| crystal | space group | system | functional | remark | net spin moment of the cell [μB] | largest spin moment on one atom [μB] |
|---|---|---|---|---|---|---|
| Ga8Te3S5 | P1 | P-for-S substitution (site 4 of 5), substitution level 1/10 | PBEsol+D3 | doubtful | 0.264 | 0.024 |
| RuBa2O2Se2 | C2/m | As-for-Se substitution, doped with 25% arsenic | HSE06 | - | 3 | 1.605 |
| Cu2HgSiSe4 | Pmn21 | Te substituting for Hg, 1 in 4 | r²SCAN | - | 2 | 0.446 |
| Ti3FePd12 | P-6m2 | neutral Pd vacancy (next to 2 Fe, 8 Pd and 2 Ti), 48-atom cell | r²SCAN | - | 14.32 | 3.602 |